Computed values

compound	space group	functional	result
tetragonal Mn4SbTe4	I-4	r2SCAN	site magnetic moment (max.) 4.20 μB; μ0M 0.70 T; Fermi-level spin polarization magnitude 100 %; magnetic energy difference ΔE = E_other − EFM (lowest-energy other order) 37 meV per magnetic atom
rhombohedral MnNi2S3	R-3c	r2SCAN	incompressibility 98 GPa
cubic Ga4Ge19Rb4	P-43n	HSE06	computed smallest valence-to-conduction band separation at the same k-point 1.22 eV
tetragonal NiO5Sr2Ti	P4/mmm	r2SCAN+rVV10	E_form -2.90 eV atom⁻¹